First-principles data

Compound, System, Theory, Remark, Minimum F–Hf bond distance to the substrate [Å], d_max(F–Hf_surf) [Å], Perpendicular height above the outermost heavy atom of the adsorbate-free substrate [Å]
am-HfO₂ with a surface OH concentration of 6.7 per nm², "F atom (bonded to 2 Hf of the surface) of reacted F2 (split into 2 × F (on Hf)), adsorption density 0.84 nm⁻²", r2SCAN+rVV10, "one small patch, and a learned potential made the glass; other products may be lower", 2.14, 2.18, -1.6